We ran r2SCAN+rVV10 on RhIrSb6 [C2/m] and found that its atomic volume is 25 Å³/atom.
When Y3ZnC [Pnma] is calculated with r2SCAN meta-GGA, the stiffness coefficient c44 is 36.3 GPa, the stiffness coefficient c55 is 48.7 GPa and the stiffness coefficient c66 is 54.6 GPa.
When SrCoZnP [P4/nmm] is calculated with r2SCAN+SOC, the orbital magnetic moment of cobalt with spins along c is 0.004 Bohr magnetons and the m_L(Co) with spins along the a direction is 0.004 Bohr magnetons.
We ran r2SCAN meta-GGA on ScPd9In2 [P4/mmm] and found that its stiffness coefficient c11 is 192 GPa, its stiffness coefficient c12 is 144 GPa, its stiffness coefficient c13 is 144 GPa, its stiffness coefficient c33 is 189 GPa, its stiffness coefficient c44 is 77.2 GPa and its stiffness coefficient c66 is 75.6 GPa.
We ran r2SCAN meta-GGA on CuZnP [P3m1] and found that its real part of the dielectric function at 633 nm is 16 and its dielectric loss factor ε″ at 633 nm wavelength is 13.
We ran r2SCAN+U on Cs3SrPu2Cl9 [P-3m1] and found that its per-atom electron population of the occupied Cs(5p) states is 6.0, its Cs 5p-band center vs. VBM (occupied states) is -11.29 eV, its per-atom electron population of the occupied Pu(6d) states is 1.0, its Pu 6d-band center vs. VBM (occupied states) is -6.29 eV, its per-atom electron population of the occupied Pu(5f) states is 6.0 and its Pu 5f-band center vs. VBM (occupied states) is -0.45 eV.
When CaMg4S5 [C2/m] is calculated with r2SCAN meta-GGA, the calculated direct band gap is 4.08 eV.
We ran r2SCAN+rVV10 on Rb2TlTaS4 [I-4] and found that its calculated direct band gap with SOC is 2.11 eV.